According to r²SCAN+rVV10, an unsupported (210) nanosheet comprising 12 cationic layers of antipolar Pbca-ZrO2 (indices in the a, b, c = 10.1, 5.3, 5.1 Å setting, adsorbate-free) (remark: not checked against measurements) has a surface stress along the 5.08 Å cell edge (tensile positive) of -2.61 N/m, a surface stress τ transverse to the 5.08 Å unit-cell edge (τ > 0 tensile) of 0.62 N/m and an unsigned shear surface stress along the cell's 5.08 Å side of 0.00 N/m.